Calculations on a free-standing 0.42 nm diameter [110] nanowire of TaN (Fm-3m) (4 atoms per repeat, as Ta2N2, in a competing spin state with moments of up to 0.23 μB that sum to 0.47 μB) with PBEsol on rescaled r2SCAN geometries (remark: not checked against measurements; another spin state competes) yield a G_ball/A (300 K, transport along the wire) of 1.82 ×10¹⁵ S/m².